DFT results

With HSE06 hybrid DFT, we obtain for a nearest-neighbor Mg_Ga–Zn_Ga pair in gallium(III) nitride (charge 0, spin 1, about Cs symmetry, nucleus: Ga with 4 N at 1.94 to 1.95 Å, 4.91 Å from the atom with the most spin, mean of 2 alike) (remark: probably depends on the cell's size; the isotropic part lacks core polarization) a principal ⁶⁹Ga hyperfine value (smallest in size) of -20.2 MHz, a principal ⁶⁹Ga hyperfine value (middle in size) of -22.9 MHz and a principal ⁶⁹Ga hyperfine value (largest in size) of -23.6 MHz. Calculations on an N atom (bonded to 2 C and Si) of intact adsorbed SiMe2(NMe2)2 on pristine (001) facet of m-HfO2 (adsorption density 0.95 nm⁻²) with PBEsol ΔSCF on r2SCAN+rVV10 geometries (remark: its lab check passed, but had no case like this; the surface is metastable, as it has a lower form; a bond of the surface opens) yield a core-level N 1s binding energy (from the vacuum level of the adsorbate-free surface, calibrated to one measured line) of 404.23 eV. Calculations on the oxygen vacancy with an added hydrogen atom near the interface of orthorhombic HfO2(100) deposited on amorphous SiO2 (0.3 Å beyond interface 1, inside orthorhombic HfO2) with r2SCAN meta-GGA (remark: one site in one model; shallow levels aren't counted; the passivant doesn't stay bonded at the defect; includes a wider rearrangement of the stack; its depth differs with its charge) yield a stable charge with the Fermi level at the VBM of orthorhombic HfO2 of 3 e and a stable charge with the Fermi level at the CBM of orthorhombic HfO2 of -1 e. Calculations on the reaction OH* + NH3 → NH2* + H2O (surface group's replacement) on hydroxylated bixbyite In2O3(111) with 3.4×10¹⁴ cm⁻² bridging OH groups (in-plane supercell area 1.78 nm²) with transition-state theory on ωB97M-V//r2SCAN+rVV10 (remark: not checked against measurements; the barrier may be largely the molecule's release from another site; the products lie above the transition state) yield a log10 of the rate of crossing the barrier in s⁻¹ (from the gas at 1 Torr, per free site, 200 °C) of 1.6, a log10 of the rate of crossing the barrier in s⁻¹ (from the gas at 1 Torr, per free site, 300 °C) of 1.7, a log10 of the rate of crossing the barrier in s⁻¹ (from the gas at 1 Torr, per free site, 400 °C) of 1.7, a log10 of the rate constant of crossing the barrier in s⁻¹ (from the adsorbed state, 100 °C) of -0.8, a log10 of the rate constant of crossing the barrier in s⁻¹ (from the adsorbed state, 200 °C) of 2.1 and a log10 of the rate constant of crossing the barrier in s⁻¹ (from the adsorbed state, 300 °C) of 4.0.